According to harmonic transition-state theory on RPBE//rev-vdW-DF2, the reaction TiCl* → Ti* + Cl* on Al-terminated Al3Ti(110) precovered with 10.7 C per nm² (1.4 nm² cell) (remark: the surface itself rearranges; an adsorbed state may be short-lived; the layer has a lower arrangement that the search missed; may include a further rebuilding of the surface) has a log10 of the forward rate constant in s⁻¹ (200 °C) of 10.2, a log10 of the forward rate constant in s⁻¹ (300 °C) of 10.6 and a log10 of the forward rate constant in s⁻¹ (400 °C) of 10.8.
According to harmonic transition-state theory on r2SCAN+rVV10//rev-vdW-DF2, CH2NH2(ads) → CH2(ads) + NH2(ads) on mixed-terminated (Al/Ru) RuAl(110) (remark: the same calculation in rev-vdW-DF2 missed its lab check on barriers; the slab's lower magnetic state isn't used; further bonds break past the saddle) has a log10 of the forward rate constant in s⁻¹ (200 °C) of 5.8, a log10 of the forward rate constant in s⁻¹ (300 °C) of 7.1, a log10 of the forward rate constant in s⁻¹ (400 °C) of 8.0 and a log10 of the backward rate constant in s⁻¹ (300 °C, per site at unit coverages) of 2.2.
According to harmonic transition-state theory on r2SCAN+rVV10//rev-vdW-DF2, CH3CH2CH2CH3(ads) → CH3CH2CH2CH2(ads) + H(ads) on C54-TiSi2(131) (Si/Ti termination, a < b < c) (remark: the same calculation in rev-vdW-DF2 missed its lab check on barriers; the barrier may be too low, as DFT didn't follow the whole path) has a log10 of the forward rate constant in s⁻¹ (200 °C) of 4.8, a log10 of the forward rate constant in s⁻¹ (300 °C) of 6.2, a log10 of the forward rate constant in s⁻¹ (400 °C) of 7.1, a log10 of the backward rate constant in s⁻¹ (300 °C, per site at unit coverages) of 7.8 and a log10 of the reaction probability per collision from the gas (300 °C) of -3.5.
At the harmonic transition-state theory on rev-vdW-DF2 level, the reaction Zr(CH3)2Cp2* + H* → Zr(CH3)Cp2* + CH4* on Si-terminated ZrSi2(021) (axes c < a < b) (remark: this method missed its lab check on barriers) shows a log10 of the forward rate constant in s⁻¹ (200 °C, per site at unit coverages) of -0.8, a log10 of the forward rate constant in s⁻¹ (300 °C, per site at unit coverages) of 1.6, a log10 of the forward rate constant in s⁻¹ (400 °C, per site at unit coverages) of 3.2 and a log10 of the backward rate constant in s⁻¹ (300 °C, per site at unit coverages) of -4.0.
According to harmonic transition-state theory on optB88-vdW//rev-vdW-DF2, the reaction cyclo[C(CHCH2)CHCHCHCH]* → cyclo[C(CHCH)CHCHCHCH]* + H* on Al-terminated Ni2Al3(10-11) (remark: the same calculation in rev-vdW-DF2 missed its lab check on barriers) has a log10 of the forward rate constant in s⁻¹ (200 °C) of -4.3, a log10 of the forward rate constant in s⁻¹ (300 °C) of -1.2, a log10 of the forward rate constant in s⁻¹ (400 °C) of 1.0 and a log10 of the backward rate constant in s⁻¹ (300 °C, per site at unit coverages) of 0.0.
At the harmonic transition-state theory on rev-vdW-DF2 level, the reaction Rh(EtCp)(cod)* → Rh(cyclo[C(CHCH3)CHCHCHCH])(cod)* + H* on Rh(211) precovered with 7.3 CO per nm² (1.78 nm² cell, cod: 1,5-cyclooctadiene) (remark: this method missed its lab check on clean surfaces' barriers; the barrier may be too high, as the path starts above the reactants' lowest state; may be too fast, as any rise to the separated fragments isn't counted) shows a log10 of the forward rate constant in s⁻¹ (200 °C) of 1.2, a log10 of the forward rate constant in s⁻¹ (300 °C) of 3.1, a log10 of the forward rate constant in s⁻¹ (400 °C) of 4.4 and a log10 of the reaction probability per collision from the gas (300 °C, if the layer doesn't block it) of -0.1.
According to harmonic transition-state theory on r2SCAN+rVV10//rev-vdW-DF2, the reaction Al(CH3)2ClI* + Cu* → Al(CH3)ClI* + Cu(CH3)* on Al/Cu-terminated η2-CuAl(001) (axes b < c < a) (remark: the same calculation in rev-vdW-DF2 missed its lab check on barriers) has a log10 of the forward rate constant in s⁻¹ (200 °C, per site at unit coverages) of 2.2, a log10 of the forward rate constant in s⁻¹ (300 °C, per site at unit coverages) of 4.0, a log10 of the forward rate constant in s⁻¹ (400 °C, per site at unit coverages) of 5.2 and a log10 of the backward rate constant in s⁻¹ (300 °C, per site at unit coverages) of -3.5.
At the harmonic transition-state theory on RPBE//rev-vdW-DF2 level, Ir(acac)3* → Ir(acac)2* + acac* on B-precovered Ir(111) (23.0 B/nm²) (1.61 nm² cell, acac: acetylacetonate) (remark: the layer has a lower arrangement that the search missed; the search may have missed a lower arrangement of the layer; the path may rise further; only an estimate, as no saddle converged; may be too fast, as any rise to the separated fragments isn't counted) shows a log10 of the forward rate constant in s⁻¹ (200 °C) of -16.0, a log10 of the forward rate constant in s⁻¹ (300 °C) of -11.1, a log10 of the forward rate constant in s⁻¹ (400 °C) of -7.6 and a log10 of the reaction probability per collision from the gas (300 °C) of -29.7.
At the harmonic transition-state theory on optB88-vdW//rev-vdW-DF2 level, the reaction Ru(Me-amd)2(CO)2* → Ru(CH3NC(CH3)NCH2)(Me-amd)(CO)2* + H* on Ru(10-15) precovered with 5.9 CH3 per nm² (1.69 nm² cell, Me-amd: N,N'-dimethylacetamidinate) (remark: the same calculation in rev-vdW-DF2 missed its lab check on clean surfaces' barriers; the layer rearranges into a higher form than its reference, and a lower one may exist; the search may have missed a lower arrangement of the layer; may be too fast, as any rise to the separated fragments isn't counted) shows a log10 of the forward rate constant in s⁻¹ (200 °C) of 4.2, a log10 of the forward rate constant in s⁻¹ (300 °C) of 5.9, a log10 of the forward rate constant in s⁻¹ (400 °C) of 7.1 and a log10 of the reaction probability per collision from the gas (300 °C, if the layer doesn't block it) of -3.4.
At the harmonic transition-state theory on r2SCAN+rVV10//rev-vdW-DF2 level, the reaction Mo((CH3)3CN)2Cl2* + Si* → Mo((CH3)3CN)2Cl* + SiCl* on Mo(110) precovered with 11.4 Si per nm² (1.75 nm² cell) (remark: the same calculation in rev-vdW-DF2 missed its lab check on clean surfaces' barriers; the surface itself rearranges; an adsorbed state may be short-lived; may be too fast, as any rise to the separated fragments isn't counted) shows a log10 of the forward rate constant in s⁻¹ (200 °C, per site at unit coverages) of 6.2, a log10 of the forward rate constant in s⁻¹ (300 °C, per site at unit coverages) of 7.3 and a log10 of the forward rate constant in s⁻¹ (400 °C, per site at unit coverages) of 8.1.
According to harmonic transition-state theory on r2SCAN+rVV10//rev-vdW-DF2, the reaction TiO(CH3CH(CH3)O)* → Ti(CH3CH(CH3)O)* + O* on N/Ti-terminated TiN(100) (remark: the same calculation in rev-vdW-DF2 missed its lab check on barriers) has a log10 of the forward rate constant in s⁻¹ (200 °C) of -16.8, a log10 of the forward rate constant in s⁻¹ (300 °C) of -11.5, a log10 of the forward rate constant in s⁻¹ (400 °C) of -7.8 and a log10 of the backward rate constant in s⁻¹ (300 °C, per site at unit coverages) of 8.4.
According to harmonic transition-state theory on optB88-vdW//rev-vdW-DF2, SiH3CH3* → CH3* + SiH3* over CoSi(100) terminated by Co and Si, iPr-amd precoverage 1.3 nm⁻² (1.56 nm² cell, iPr-amd: N,N'-diisopropylacetamidinate) (remark: the same calculation in rev-vdW-DF2 missed its lab check on clean surfaces' barriers; it may split as it lands; the barrier may be too high, as the path starts above the reactants' lowest state) has a log10 of the forward rate constant in s⁻¹ (200 °C) of 1.2, a log10 of the forward rate constant in s⁻¹ (300 °C) of 3.1 and a log10 of the forward rate constant in s⁻¹ (400 °C) of 4.5.
At the harmonic transition-state theory on r2SCAN+rVV10//rev-vdW-DF2 level, the reaction Si2H6* → 2 SiH3* on Ni/Si-terminated NiSi(111) precovered with 6.9 Cl per nm² (1.16 nm² cell) (remark: the same calculation in rev-vdW-DF2 missed its lab check on clean surfaces' barriers; the surface itself rearranges; the layer rearranges into a higher form than its reference, and a lower one may exist; only an estimate, as no saddle converged) shows a log10 of the forward rate constant in s⁻¹ (200 °C) of 1.1, a log10 of the forward rate constant in s⁻¹ (300 °C) of 2.9, a log10 of the forward rate constant in s⁻¹ (400 °C) of 4.2, a log10 of the backward rate constant in s⁻¹ (300 °C, per site at unit coverages) of -3.0 and a log10 of the reaction probability per collision from the gas (300 °C, if the layer doesn't block it) of -9.4.
According to harmonic transition-state theory on rev-vdW-DF2, the surface reaction SiI3CH2CHCH2_ads → SiI2CH2CHCH2_ads + I_ads on CoSi2(110), Co/Si termination (remark: this method missed its lab check on barriers) has a log10 of the forward rate constant in s⁻¹ (200 °C) of 7.4, a log10 of the forward rate constant in s⁻¹ (300 °C) of 8.4, a log10 of the forward rate constant in s⁻¹ (400 °C) of 9.1, a log10 of the backward rate constant in s⁻¹ (300 °C, per site at unit coverages) of -6.1 and a log10 of the reaction probability per collision from the gas (300 °C) of 0.0.
According to harmonic transition-state theory on r2SCAN+rVV10//rev-vdW-DF2, the decomposition of RhCl(CO)2* to RhCl(CO)* + CO* on the (110) face of RhAl terminated by both aluminum and rhodium and carrying 15.8 Al adatoms per square nanometer (1.01 nm² cell) (remark: the same calculation in rev-vdW-DF2 missed its lab check on clean surfaces' barriers; the surface itself rearranges; a bond is so stretched that an adsorbate may be little more than its pieces; an adsorbed state may be short-lived; it may split as it lands; the barrier may be far too high, as the path may not begin at the reactant's lowest pose; the saddle has no imaginary mode on a rigid slab; may be too fast, as any rise to the separated fragments isn't counted) has a log10 of the forward rate constant in s⁻¹ (200 °C) of 11.0, a log10 of the forward rate constant in s⁻¹ (300 °C) of 11.2 and a log10 of the forward rate constant in s⁻¹ (400 °C) of 11.4.
At the harmonic transition-state theory on rev-vdW-DF2 level, the cleavage of Si(CH3)(OC(CH3)(CHC(CH3)(O))) adsorbed on Pt(111) into surface-bound SiOC(CH3)(CHC(CH3)(O)) and CH3 fragments (remark: this method missed its lab check on barriers; the barrier may be too low, as DFT didn't follow the whole path) shows a log10 of the forward rate constant in s⁻¹ (200 °C) of -1.9, a log10 of the forward rate constant in s⁻¹ (300 °C) of 0.5, a log10 of the forward rate constant in s⁻¹ (400 °C) of 2.3 and a log10 of the backward rate constant in s⁻¹ (300 °C, per site at unit coverages) of 5.4.
At the harmonic transition-state theory on r2SCAN+rVV10//rev-vdW-DF2 level, Ta(CH3O)4(NH3)* → Ta(CH3O)4* + NH3* on the N-terminated ε-TaN(10-11) surface (remark: the same calculation in rev-vdW-DF2 missed its lab check on barriers) shows a log10 of the forward rate constant in s⁻¹ (200 °C) of 7.3, a log10 of the forward rate constant in s⁻¹ (300 °C) of 8.6, a log10 of the forward rate constant in s⁻¹ (400 °C) of 9.4 and a log10 of the backward rate constant in s⁻¹ (300 °C, per site at unit coverages) of -2.1.
According to harmonic transition-state theory on RPBE//rev-vdW-DF2, SiBr2Cl* → SiBrCl* + Br* on Si-terminated HfSi(210) (b < c < a) has a log10 of the forward rate constant in s⁻¹ (200 °C) of 12.0, a log10 of the forward rate constant in s⁻¹ (300 °C) of 12.1, a log10 of the forward rate constant in s⁻¹ (400 °C) of 12.2 and a log10 of the backward rate constant in s⁻¹ (300 °C, per site at unit coverages) of 9.7.
At the harmonic transition-state theory on r2SCAN+rVV10//rev-vdW-DF2 level, Si3H8_ads + Br_ads → SiH3SiH2SiH2_ads + HBr_ads on the Si termination of hexagonal MoSi2(10-11) (remark: the same calculation in rev-vdW-DF2 missed its lab check on barriers; the surface itself rearranges) shows a log10 of the forward rate constant in s⁻¹ (200 °C, per site at unit coverages) of -7.8, a log10 of the forward rate constant in s⁻¹ (300 °C, per site at unit coverages) of -4.3 and a log10 of the forward rate constant in s⁻¹ (400 °C, per site at unit coverages) of -1.8.
According to harmonic transition-state theory on rev-vdW-DF2, the reaction HfHF* → HfF* + H* on Hf/N-terminated HfN(100) (remark: this method missed its lab check on barriers) has a log10 of the forward rate constant in s⁻¹ (200 °C) of -0.9, a log10 of the forward rate constant in s⁻¹ (300 °C) of 1.6, a log10 of the forward rate constant in s⁻¹ (400 °C) of 3.4 and a log10 of the backward rate constant in s⁻¹ (300 °C, per site at unit coverages) of 8.9.
According to harmonic transition-state theory on optB88-vdW//rev-vdW-DF2, CH3CH(CH3)NC(CH3)N* dissociation to CH3C(CH3)NC(CH3)N* and H* on the Al/Ni-terminated NiAl(110) surface at a preadsorbed Al coverage of 12.8 nm⁻² (0.94 nm² cell) (remark: the same calculation in rev-vdW-DF2 missed its lab check on clean surfaces' barriers; the surface itself rearranges) has a log10 of the forward rate constant in s⁻¹ (200 °C) of -2.1, a log10 of the forward rate constant in s⁻¹ (300 °C) of 0.5, a log10 of the forward rate constant in s⁻¹ (400 °C) of 2.3 and a log10 of the backward rate constant in s⁻¹ (300 °C, per site at unit coverages) of 9.4.
According to harmonic transition-state theory on RPBE//rev-vdW-DF2, CO decomposition (CO* → C* + O*) on Si-terminated NiSi2(111) predosed with 15.6 Si per nm² (1.15 nm² cell) (remark: the barrier may be too high, as the path starts above the reactants' lowest state; the surface itself rearranges) has a log10 of the forward rate constant in s⁻¹ (200 °C) of -6.7, a log10 of the forward rate constant in s⁻¹ (300 °C) of -3.9, a log10 of the forward rate constant in s⁻¹ (400 °C) of -2.0 and a log10 of the reaction probability per collision from the gas (300 °C) of -18.7.
At the harmonic transition-state theory on r2SCAN+rVV10//rev-vdW-DF2 level, the reaction Co(acac)2* + O* → Co(acac)* + CH3C(O)2CHC(CH3)O* on Co(0001) (acac: acetylacetonate) (remark: the same calculation in rev-vdW-DF2 missed its lab check on barriers; its magnetic state may differ from rev-vdW-DF2's; only an estimate, as no saddle converged) shows a log10 of the forward rate constant in s⁻¹ (200 °C, per site at unit coverages) of -10.5, a log10 of the forward rate constant in s⁻¹ (300 °C, per site at unit coverages) of -6.5, a log10 of the forward rate constant in s⁻¹ (400 °C, per site at unit coverages) of -3.6 and a log10 of the backward rate constant in s⁻¹ (300 °C, per site at unit coverages) of -4.8.
At the harmonic transition-state theory on rev-vdW-DF2 level, the reaction H2* + Cl* → HCl* + H* on Al/Cu-terminated θ-CuAl2(101) (remark: this method missed its lab check on barriers) shows a log10 of the forward rate constant in s⁻¹ (200 °C, per site at unit coverages) of -2.7, a log10 of the forward rate constant in s⁻¹ (300 °C, per site at unit coverages) of -0.6, a log10 of the forward rate constant in s⁻¹ (400 °C, per site at unit coverages) of 0.9 and a log10 of the backward rate constant in s⁻¹ (300 °C, per site at unit coverages) of 11.0.